Computed values

orthorhombic AgAsS (space group Pnma, orthorhombic) was studied in r²SCAN+rVV10, where its theoretical density equals 5.18 g cm⁻³, its ΔE vs. competing phases equals 30 meV atom⁻¹ and its cohesive energy of the solid equals 3.20 eV per atom.

triclinic As7CoIn24Te24 (space group P1, triclinic) was studied in r²SCAN+rVV10, where its theoretical density equals 5.69 g cm⁻³, its ΔE vs. competing phases equals 73 meV atom⁻¹ and its cohesive energy of the solid equals 3.02 eV per atom.

Within r2SCAN, hexagonal Al72CoLa23 (space group P-6m2, hexagonal) is found to have a theoretical density of 4.07 g cm⁻³, a ΔE vs. competing phases of 54 meV atom⁻¹, a cohesive energy of the solid of 4.11 eV per atom and a DOS at EF of 0.35 per eV per atom.

orthorhombic La2Ru (space group Pnma, orthorhombic) was studied in r2SCAN, where its theoretical density equals 7.51 g cm⁻³, its ΔE vs. competing phases equals -31 meV atom⁻¹, its cohesive energy of the solid equals 5.04 eV per atom and its DOS at EF equals 0.61 per eV per atom.